Relaxed structures from a DFT study of the gas-phase ligand exchange IrCl3 + SiH3N(CH3)2 → Ir(N(CH3)2)Cl2 + SiH3Cl

They can include metastable forms and fragments. Learned potentials proposed many of the starting structures.

The reactants' complex (2 C, 3 Cl, 9 H, 1 Ir, 1 N and 1 Si atoms, triplet), relaxed in ωB97X-D3(BJ):
17
pbc="F F F"
Ir 0.768 1.35 0.991
Cl 1.447 -0.033 2.687
Cl -1.106 2.045 2.075
Cl 2.798 1.373 -0.033
C -1.357 -1.022 0.434
H -0.97 -1.437 1.376
H -2.103 -0.255 0.674
H -1.83 -1.825 -0.156
N -0.259 -0.436 -0.339
C 0.786 -1.393 -0.713
H 0.34 -2.202 -1.316
H 1.57 -0.891 -1.293
H 1.242 -1.819 0.193
Si -0.356 1.159 -1.035
H 0.368 2.515 -0.127
H -1.751 1.623 -1.127
H 0.411 1.247 -2.29
